We ran r2SCAN on HSE06 geometries on Al on Hf's site next to La on Hf's site in monoclinic HfO2 (P21/c) (charge -1, spin 1/2, about C1 symmetry, nucleus: O with 1 O at 2.11 Å and 3 Hf at 2.12 to 2.15 Å, 2.11 Å from the atom with the most spin) (remark: this charge is never the stable one) and found that its CQ(¹⁷O) is -6.19 MHz and its Voronoi spin population of the atom is 0.464 electrons.